Calculated properties

We ran HSEsol on cubic intermetallic TiAuGa (F4̄3m, #216) and found that its theoretical VBM–CBM gap is 0.96 eV.

When δ-Al3Ni2 (P-3m1) (+2.25% shear strain between [0001] and [11-20]) is calculated with r²SCAN (remark: without LO-TO splitting), the top zone-centre optical mode is 390 cm-1.

When rhombohedral indium gallium aluminum nitride (InGaAl₂N₄) (R3̄m, #166) (+2% biaxial strain parallel to (0001)) is calculated with RS-DDH, the theoretical VBM–CBM gap is 3.07 eV.

When GaAl4N2Sb3 (I-4m2) is calculated with r²SCAN, the mean atomic volume is 19.5 Å3/atom.

We ran SevenNet-0 (machine-learned potential) on cubic intermetallic ScZn₄Al (F4̄3m, #216) and found that its mean atomic volume is 16.1 Å3/atom.

When tetragonal magnesium beryllium zinc oxide (MgBeZn₂O₄) (I4̄2m, #121) is calculated with HSE (remark: without LO-TO splitting), the top zone-centre optical mode is 651 cm-1.

We ran AM05 on Hf2Pt3Al (R-3m) and found that its theoretical VBM–CBM gap is 0.00 eV.

We ran WC on trigonal TaNb₃C₂P₂ (P3m1, #156) and found that its electronic DOS in a window of about ±0.2 eV centered on the Fermi energy is 0.333 states/eV per atom.

When monoclinic In₃AlP₂As₂ (Cm, #8) is calculated with HSE, the average distance between In and its 4 nearest neighbours is 2.593 Å.

When monoclinic cesium lead bromide (Cs₂PbBr₄) (C2/m, #12) (-2% biaxial strain parallel to (010)) is calculated with GGA-PBEsol, the theoretical VBM–CBM gap is 2.61 eV.

When monoclinic calcium bismuth sulfide (CaBi₂S₄) (C2/m, #12) is calculated with DD-r²SCANH, the theoretical VBM–CBM gap is 2.40 eV.

When tetragonal intermetallic Mg₄PdAl (I422, #97) is calculated with HSE, the compression modulus is 59 GPa.